{"formula": "AcSBr", "sg": "Pnma", "xc": "r²SCAN+rVV10", "net spin moment [Bohr magnetons per atom]": 0.0}
{"formula": "BN: monolayer hexagonal BN with 2 C and 2 O added, structure 988e23", "xc": "PBEsol", "energy difference ΔE with respect to the starting configuration [eV]": -0.02}
{"formula": "YbNi₂B₂C(114) surface", "sg": "I4/mmm", "case": "spin polarisation off", "xc": "DFT (r2SCAN)", "surface energy [J m⁻²]": 2.1}
{"formula": "CaSc₂Se₄", "sg": "Pnma", "xc": "r²SCAN+rVV10", "ρ_calc [g/cc]": 4.50, "ΔE vs. competing phases [meV per atom]": 7, "E_coh [eV atom⁻¹]": 5.14}